DFT results

| Compound | Case | Functional | Remark | Mean bond length of Y [Å] | Effective coordination number of Y | Mean bond length of Sc [Å] | Effective coordination number of Sc |
|---|---|---|---|---|---|---|---|
| YScO$_{3}$ (ilmenite type) | space group R$\bar{3}$, zero stress | r2SCAN+rVV10 | not checked against measurements; the ilmenite-type cell's phonons weren't tested | 2.267 | 5.8 | 2.126 | 5.9 |